Computed values

slab model of the monoclinic HfO2 (011) surface (P21/c, free-standing, 4 cation layers), adsorbate-free / r2SCAN+rVV10 (remark: not checked against measurements) / avg. bond length (cation layer no. 1 from the surface, top/bottom avg.): 2.060 angstrom / avg. bond length (cation layer no. 2 from the surface, top/bottom avg.): 2.113 angstrom
non-crystalline Al2O3 layer over a non-crystalline InGaZnO4 underlayer, O atom (bonded to 1 H at 0.99 Å, 1 Ga at 1.90 Å and 1 Zn at 1.99 Å; bonded to the added H; 2.2 Å into the amorphous InGaZnO4 from the interface) at a Ga vacancy with added 2 H (charge +1; 2.0 Å into the amorphous InGaZnO4 from the interface) in a stack / r2SCAN ΔSCF on HSE06 geometries (remark: atoms' shifts narrowly missed their lab check; one small model of the interface; includes a wider rearrangement of the stack; a lower structure may be missing) / O 1s BE shift (reference: mean peak position inside the amorphous InGaZnO4, defect absent): 1.84 eV
gas-phase dissociative electron attachment e⁻ + HfCl(OMe)2 → HfCl(OMe) + OCH3⁻ / ωB97M-V//ωB97X-D3(BJ) (remark: not checked against measurements; the spin-orbit correction may lower a closed shell slightly too much) / thermodynamic threshold (T = 0 K): 3.43 eV
the gas-phase dissociative electron attachment e⁻ + MoF2Cl2 → MoFCl2⁻ + F / CCSD(T)//ωB97X-D3(BJ) (remark: not checked against measurements) / thermodynamic threshold (T = 0 K): 2.40 eV
clean (0001) facet of Ru, reaction [C5H6O2]H* + Hf(MeCp)2Me(OMe) → [C5H6O2]Hf(MeCp)2(OMe)* + CH4 (Hf(MeCp)2Me(OMe) = methoxo(methyl)bis(methylcyclopentadienyl)hafnium) at a full inhibitor layer of acetylacetone (enol) (bound by Hacac → C5H7O2* + ½ H2; 2.5 per nm²), less one molecule per cell,, 1.57 nm² supercell, gas pressure 10 Pa / transition-state theory on optB88-vdW//r2SCAN+rVV10 (remark: not checked against measurements; with estimated vibrations) / log10 of the site-normalized net reaction rate in s⁻¹ at 150 °C, with competing channels neglected: -6.1 / log10 of the site-normalized net reaction rate in s⁻¹ at 250 °C, with competing channels neglected: -5.7 / log10 of the site-normalized net reaction rate in s⁻¹ at 350 °C, with competing channels neglected: -5.5
model structure 2 for the SiO2-on-Si(001) system, O atom (bonded to 2 Si at 1.62 to 1.64 Å with an angle of 138°; 2.7 Å from the defect's centre; 0.5 Å into the Si from the interface) at interstitial H (charge +1; 2.5 Å into the Si from the interface) in a stack / HSE06 ΔSCF (remark: atoms' shifts narrowly missed their lab check; one small model of the interface; includes this model's interface dipole) / O 1s BE shift (reference: mean peak position inside the amorphous SiO2, defect absent): -0.60 eV
[PtCl3(OH)3]²⁻ anion in water, singlet octahedral complex / B3LYP-D4/C-PCM with 12 explicit outer waters / mean Pt–Cl bond distance: 2.365 angstrom / average Pt–O(hydroxide) bond length: 2.025 angstrom / total number of HBs donated to the outer solvating waters: 2 / number of H-bonds accepted from outer-shell waters: 7
reaction Cu(acac)* → Cu* + acac* on Cu(111), acac: acetylacetonate / rev-vdW-DF2 (remark: this method missed its lab check) / barrier height from the adsorbed reactant to the transition state: 0.67 eV
OH-terminated α-Al2O3(0001) with 15.3 bridging OH nm⁻², band of the O-H stretch of weakly hydrogen-bonded OH bonded to two Al (2 modes per cell) at the reacting site after the step O-H* + SiMe3(NMe2) → O-SiMe3* + HNMe2, cell area 1.4 nm² / r2SCAN+rVV10 (remark: such values missed their lab check in r2SCAN+rVV10; the product may have lower forms) / lowest harmonic frequency in the band: 3852 1/cm / ω_harm (highest mode of the band): 3877 1/cm / band position in the harmonic approximation with the electric vector perpendicular to the surface: 3866 1/cm / harmonic wavenumber for an electric field parallel to the surface: 3858 1/cm
aqueous [WO(OH)4(H2O)]⁻ ion, distorted octahedral, S = 1/2 / ωB97M-V/SMD//B3LYP-D4 with no outer waters / Wiberg bond index (WBI) of the W–oxo bond: 1.66 / lowest W–OH WBI: 0.64 / highest Wiberg bond index (WBI) between W and a hydroxide ligand: 0.65 / WBI(W–OH₂): 0.10
random wurtzite Al0.917Y0.083N alloy / r2SCAN / mean Bader charge on aluminum atoms: 2.50 e / mean Bader charge on yttrium atoms: 1.98 e / mean Bader charge on nitrogen atoms: -2.45 e
H2 adsorbed on W(110) / detailed balance with unit sticking on RPBE//rev-vdW-DF2 (remark: the same calculation in rev-vdW-DF2 missed its lab check on binding energies) / log10 of the desorption rate constant in s⁻¹ at 200 °C: 12.3 / log10 of the desorption rate constant in s⁻¹ at 300 °C: 12.6 / log10 of the desorption rate constant in s⁻¹ at 400 °C: 12.8
aqueous conversion of [In(C4H3O4)(OH)(H2O)4]⁺ (octahedral, singlet, ligand bound by 1 carboxyl O, protonated at carboxyl O) to [In(C4H3O4)(OH)(H2O)3]⁺ (octahedral, singlet, ligand bound by 2 carboxyl O, protonated at carboxyl O), balanced by liquid water; ligand, in any protonation state: maleate / PBE0-D3(BJ)/SMD//B3LYP-D4 with no outer waters (remark: not checked against measurements) / standard Gibbs energy change at 25 °C: 2.0 kJ/mol
Cu substituting for Si at the Σ5 (310)[001] symmetric tilt grain boundary in diamond-cubic Si, charge 0, one solute atom per 0.94 nm² / HSE06 (remark: not checked against measurements) / E_seg,min (from a bulk Si substitutional site, negative if bound): -0.81 eV
Si40C44H60 model of a-SiC:H at 42 at% H, reaction Si-CH3 + H2 → Si-H + CH4 of one molecule with one Si-CH3 bond, one representative site: d(Si–C) = 1.88 Å, attacked Si neighbors 4 C, leaving C neighbors 3 H + 1 Si, ∠Si–C–X = 109°, 112°, 113° from this bond / transition-state theory on r2SCAN+rVV10 (remark: not checked against measurements; the glass is a bond-switching model; other bonds change too; no tunnelling or back reaction) / log10 of the pre-exponential factor in s⁻¹ at 25 °C, including the zero-point contribution: 11.8 / common logarithm of the rate constant in s⁻¹ at T = 400 °C, given a molecule neighboring the bond: -8.7 / log10 of the reaction rate per bond in s⁻¹ at 400 °C, in equilibrium with the gas at 1 bar: -15.7 / log10 of the pre-exponential factor in s⁻¹ at 400 °C, including the zero-point contribution: 11.7 / common logarithm of the rate constant in s⁻¹ at T = 900 °C, given a molecule neighboring the bond: -0.2 / log10 of the reaction rate per bond in s⁻¹ at 900 °C, in equilibrium with the gas at 1 bar: -6.2
a-InGaZnO4, O atom (bonded to 1 In and 2 Ga; 3.43 Å from the defect) at an O vacancy (charge 0; the missing O was bonded to 1 In and 2 Zn; nearest metals Zn at 1.9 Å, In at 1.9 Å, Zn at 2.3 Å, Ga at 2.8 Å and Ga at 3.0 Å) / r2SCAN (remark: such values missed their lab check; a learned potential made the glass) / C_Q (e²qQ/h) of ¹⁷O: 5.51 MHz / η (EFG): 0.71